First-principles data

compound, space group, system, functional, remark, result
Mn6ScGe6, P6/mmm, -, "r2SCAN+DMFT at 600 K with a fixed double counting, paramagnetic, with an assumed rate for phonons", -, ρ_DMFT(600 K) 160 uOhm cm; paramagnetic-state thermoelectric power at 600 K from dynamical mean-field theory -4 uV/K
rhombohedral Y2Fe17, R-3m, -, "r2SCAN+DMFT at 600 K with a fixed double counting, paramagnetic, with an assumed rate for phonons", -, ρ_DMFT(600 K) 98 uOhm cm
Ga2Fe5Si, C2/m, "double counting: fixed, bands: r2scan, kelvin: 600", "r2SCAN+DMFT at 600 K with a fixed double counting, paramagnetic, with an assumed rate for phonons", -, ρ_DMFT(600 K) 118 uOhm cm; paramagnetic-state thermoelectric power at 600 K from dynamical mean-field theory 4 uV/K
Ga5Co4Mn, P4/mmm, -, "r2SCAN+DMFT at 600 K with a fixed double counting, paramagnetic, with an assumed rate for phonons", -, ρ_DMFT(600 K) 123 uOhm cm
AlFe3Y2, R-3m, -, "r2SCAN+DMFT at 600 K with a fixed double counting, paramagnetic, with an assumed rate for phonons", -, ρ_DMFT(600 K) 117 uOhm cm
Pt5Cr3, Cmmm, -, "r2SCAN+DMFT at 600 K with a fixed double counting, paramagnetic, with an assumed rate for phonons", -, ρ_DMFT(600 K) 70 uOhm cm; Seebeck coefficient S at T = 600 K from dynamical mean-field theory 1.5 uV/K
FeCrAs2, Pnnm, -, "r2SCAN+DMFT at 600 K with a fixed double counting, paramagnetic, with an assumed rate for phonons", -, ρ_DMFT(600 K) 141 uOhm cm; Seebeck coefficient S at T = 600 K from dynamical mean-field theory -18.8 uV/K
ErMn2Ge2, I4/mmm, -, "r2SCAN+DMFT at 600 K with a fixed double counting, paramagnetic, with an assumed rate for phonons", -, ρ_DMFT(600 K) 282 uOhm cm; paramagnetic-state thermoelectric power at 600 K from dynamical mean-field theory 4 uV/K
Heusler GaMnCo2, Fm-3m, -, "r2SCAN+DMFT at 600 K with a fixed double counting, paramagnetic, with an assumed rate for phonons", -, ρ_DMFT(600 K) 182 uOhm cm
GaCo8Hf3, R3m, -, "r2SCAN+DMFT at 600 K with a fixed double counting, paramagnetic, with an assumed rate for phonons", with mostly assumed scattering, ρ_DMFT(600 K) 94 uOhm cm; Seebeck coefficient S at T = 600 K from dynamical mean-field theory -12 uV/K
Mn3Hf, P3m1, -, "r2SCAN+DMFT at 600 K with a fixed double counting, paramagnetic, with an assumed rate for phonons", -, ρ_DMFT(600 K) 122 uOhm cm; Seebeck coefficient S at T = 600 K from dynamical mean-field theory -6 uV/K
CoNdGe, P4/nmm, -, "r2SCAN+DMFT at 600 K with a fixed double counting, paramagnetic, with an assumed rate for phonons", with mostly assumed scattering, ρ_DMFT(600 K) 130 uOhm cm
Mn3Co4Ge, I4/mmm, -, "r2SCAN+DMFT at 600 K with a fixed double counting, paramagnetic, with an assumed rate for phonons", -, ρ_DMFT(600 K) 173 uOhm cm; paramagnetic-state thermoelectric power at 600 K from dynamical mean-field theory 10 uV/K
MnCaC, P4_2/nnm, "double counting: fixed, bands: r2scan, kelvin: 600", "r2SCAN+DMFT at 600 K with a fixed double counting, paramagnetic, with an assumed rate for phonons", -, ρ_DMFT(600 K) 265 uOhm cm; Seebeck coefficient S at T = 600 K from dynamical mean-field theory -3.9 uV/K
Fe6BC, Pmc2_1, -, "r2SCAN+DMFT at 600 K with a fixed double counting, paramagnetic, with an assumed rate for phonons", -, ρ_DMFT(600 K) 88 uOhm cm
MnTaSi, P-62m, -, "r2SCAN+DMFT at 600 K with a fixed double counting, paramagnetic, with an assumed rate for phonons", with mostly assumed scattering, ρ_DMFT(600 K) 121 uOhm cm
AlB2-type chromium diboride, -, -, "r2SCAN+DMFT at 600 K with a fixed double counting, paramagnetic, with an assumed rate for phonons", -, ρ_DMFT(600 K) 56 uOhm cm; Seebeck coefficient S at T = 600 K from dynamical mean-field theory -0.3 uV/K
ScFe2Si2, Pbcm, -, "r2SCAN+DMFT at 600 K with a fixed double counting, paramagnetic, with an assumed rate for phonons", -, ρ_DMFT(600 K) 648 uOhm cm
Pt3Fe5, P4/mmm, "double counting: fixed, bands: r2scan, kelvin: 600", "r2SCAN+DMFT at 600 K with a fixed double counting, paramagnetic, with an assumed rate for phonons", -, ρ_DMFT(600 K) 80 uOhm cm; Seebeck coefficient S at T = 600 K from dynamical mean-field theory -7.2 uV/K
Mn4C, Pm-3m, -, "r2SCAN+DMFT at 600 K with a fixed double counting, paramagnetic, with an assumed rate for phonons", -, ρ_DMFT(600 K) 203 uOhm cm; Seebeck coefficient S at T = 600 K from dynamical mean-field theory -0.7 uV/K
Sn6Mn6Sm, P6/mmm, -, "r2SCAN+DMFT at 600 K with a fixed double counting, paramagnetic, with an assumed rate for phonons", -, ρ_DMFT(600 K) 217 uOhm cm; paramagnetic-state thermoelectric power at 600 K from dynamical mean-field theory -1 uV/K
Co3Fe2Mn, P4/mmm, -, "r2SCAN+DMFT at 600 K with a fixed double counting, paramagnetic, with an assumed rate for phonons", -, ρ_DMFT(600 K) 101.2 uOhm cm; paramagnetic-state thermoelectric power at 600 K from dynamical mean-field theory 8 uV/K
MnCaSb2, P4/nmm, -, "r2SCAN+DMFT at 600 K with a fixed double counting, paramagnetic, with an assumed rate for phonons", with mostly assumed scattering, ρ_DMFT(600 K) 43 uOhm cm; Seebeck coefficient S at T = 600 K from dynamical mean-field theory 0.1 uV/K
Fe2MnSi, Fm-3m, -, "r2SCAN+DMFT at 600 K with a fixed double counting, paramagnetic, with an assumed rate for phonons", -, ρ_DMFT(600 K) 193 uOhm cm; paramagnetic-state thermoelectric power at 600 K from dynamical mean-field theory -30 uV/K